Calculated properties

w-CoO(0001) with a bridging OH density of 5.7 × 10¹⁴ cm⁻² (Co native oxide model), MoCl5 adsorbed on a full inhibitor layer of acetic acid (bound by AcOH + OH* → C2H3O2* + H2O; 5.7 per nm²), 1.40 nm² cell | transition-state theory on rev-vdW-DF2//r2SCAN+rVV10 (remark: not checked against measurements; its electronic state is in doubt; the adsorbed precursor is ionized, so this holds only at about one per cell; this method nearly closes the oxide's gap; with estimated vibrations) | activation energy of non-dissociative desorption at 400 °C (Arrhenius) 0.78 eV | log10 of the rate coefficient for molecular desorption in s⁻¹ at 250 °C 9.0 | log10 of the rate coefficient for molecular desorption in s⁻¹ at 400 °C 10.7 | log10 of the rate coefficient for molecular desorption in s⁻¹ at 550 °C 11.7
clean (110) surface of molybdenum, MoO2Cl2 adsorbed on a full inhibitor layer of pyrrole (bound by pyrrole → C4H4N* + ½ H2; 4.6 per nm²), less one molecule per cell,, 1.54 nm² cell, gas at 10 Pa | transition-state theory on r2SCAN+rVV10 (remark: not checked against measurements; the inhibitors move aside, over an unknown barrier; with estimated vibrations) | lg θeq for molecular adsorption at 400 °C, with no reactions considered 0.0
GaAs, tungsten at the gallium position (W_Ga), charge +1, 2 unpaired electrons | r2SCAN | radial distance R of the 4 nearest As atoms from W 2.45 angstrom | k_stretch(W–As) for the 4 nearest As atoms 9.8 eV/Å²
Cl on the Si site at the (103)[010] symmetric tilt grain boundary in C11b MoSi2, one solute atom per 0.99 nm² | PBEsol (remark: not checked against measurements) | Rice-Wang strengthening energy per solute atom (positive = strengthening, negative = embrittling), solute in its most stable site on either fracture surface -3.67 eV
fully strained (unrelaxed in-plane) epitaxial W layer on Rh(111) | PBEsol (remark: the same calculation in r2SCAN+rVV10 missed its lab check on wetting) | differential formation energy per atom of monolayer 1, unstrained bulk metal reference (wetting if negative) 0.34 eV | film growth energy per atom for monolayer 2, referenced to the relaxed bulk metal 0.41 eV | film growth energy per atom for monolayer 3, referenced to the relaxed bulk metal 0.54 eV | γ(1 ML/substrate) − γ(bare substrate), with μ_metal = E_bulk 0.88 J/m2 | Eb(1 ML) = (E_slab + N E_atom − EML/slab)/N 8.80 eV | energy per atom for the first ML to go subsurface, under the outermost substrate layer -0.91 eV
clean Si(100)-p(2×2) surface with asymmetric dimers, O atom (bonded to H and C) of intact adsorbed acetic acid, coverage 0.85 per nm² | r2SCAN ΔSCF on r2SCAN+rVV10 geometries (remark: not checked against measurements) | change in oxygen 1s binding energy from that of oxygen bonded to hydrogen and carbon in AcOH vapor -2.94 eV | initial-state part of the O 1s shift (relative to O bonded to H and C in gaseous AcOH) -0.46 eV | final-state (screening) part of the O 1s shift (relative to O bonded to H and C in gaseous AcOH) -2.48 eV
reaction Ti(N(CH3)2)2Cl2* → Ti(CH3NCH2)(N(CH3)2)Cl2* + H* on Si-terminated C54-TiSi2(111) | harmonic transition-state theory on r2SCAN+rVV10//rev-vdW-DF2 (remark: the same calculation in rev-vdW-DF2 missed its lab check on barriers; the barrier may be too low, as DFT didn't follow the whole path) | log10 of the forward rate constant in s⁻¹ at 200 °C 0.6 | log10 of the forward rate constant in s⁻¹ at 300 °C 2.8 | log10 of the forward rate constant in s⁻¹ at 400 °C 4.3 | log10 of the site-normalized backward rate constant in s⁻¹ at unit coverages, 300 °C 6.8 | log10 of the reaction probability per gas-surface collision at 300 °C -3.1
free pair of neutral gallium and tellurium atoms, lowest electronic state found, spin-unrestricted | scalar-relativistic r2SCAN (remark: the basis may hold a barely bound electron too tightly) | ⟨S²⟩ at 0.4 Å 0.75
polar Pca2₁ ZrO2 containing Mn on 9.38% of cation sites together with compensating O-site vacancies on 4.69% of O sites, stress-free, one quasi-random Zr29Mn3O61 cell, lowest unconstrained path found for polarization reversal in 32 formula units | r2SCAN+rVV10 (remark: not checked against measurements; a more distorted form of the stress-free polar phase is lower; its saddle is one of uniform reversal) | energy barrier for polarization reversal 12.2 meV per formula unit
Ru (P63/mmc), adsorbed atomic H on the (0001) surface, unreconstructed, with the B step (close-packed, with a triangular microfacet), on the vicinal (01-19) surface with terraces 10.5 Å wide on average, between A and B steps in turn, one H per 8.1 Å of step, with H in the terrace's middle, in an fcc hollow, bonded to 3 Ru of the terrace | PBEsol (remark: converged only to about 0.04 eV) | change in work function (Φ − Φ_clean) -0.04 eV
InBi (P4/nmm) | RPBE (remark: without dispersion, so weakly bound layers or chains may lie too far apart) | cell length a 5.012 angstrom | lattice parameter c 5.198 angstrom; vs measured: a = 5.015 Å (tetragonal PbO (B10) type, X-ray diffraction)
polar orthorhombic (Pca21) Hf0.5Zr0.5O2 with Sc on 3.12% of the cation sites and Ta on 3.12% of the cation sites, stress-free, one quasi-random Hf15Zr15ScTaO64 cell | HSE06 | average clamped static dielectric constant 22.9 | long-axis (a) static dielectric constant, strain-clamped 19.9 | strain-clamped static dielectric constant εbb 24.8 | εc at fixed strain (static, polar axis) 24.0
F-doped W(100) (one substitutional dopant, site 1.5 Å below the surface), F relaxes off the site | r2SCAN+rVV10 on rescaled rev-vdW-DF2 geometries (remark: the same calculation in rev-vdW-DF2 missed its lab check on pure metals; metastable, as a structure with a displaced host atom lies over 1 eV lower) | E_sub (F from HF(g) − ½H2(g), W to W(s)) 4.52 eV | energy of the impurity at this site relative to the same kind of site 4.6 Å deep (negative means more stable here) -0.68 eV
gaseous InCl2(OSiH3)⁺, doublet, cation of: dichloro(siloxo)indium | ωB97X-D3(BJ) (remark: the ion is at best metastable) | ZPVE 0.818 eV | lowest harmonic vibrational wavenumber 60 cm-1 | highest vibrational frequency in the harmonic approximation 2337 cm-1
wurtzite AlN with Ca on 8.33% of the cation sites and V on 4.17% of the cation sites, stress-free, one quasi-random Al42Ca4V2N48 cell | r2SCAN (remark: not checked against measurements) | cell length a 3.169 angstrom | lattice constant c 5.029 angstrom
4H-SiC, indium at the silicon position (In_Si), 4H polytype, charge 0, spin 1/2, on the hexagonal site of Si, about C1 symmetry, nucleus: C with 4 Si at 1.89 to 1.90 Å, 2.89 Å from the atom with the most spin | DD-PBE0 on HSE06 geometries | isotropic ¹³C hyperfine coupling constant 9.11 MHz | dipolar part of the ¹³C hyperfine interaction, (A∥ − A_iso)/2 10.9 MHz | Voronoi spin population of the atom 0.096 electrons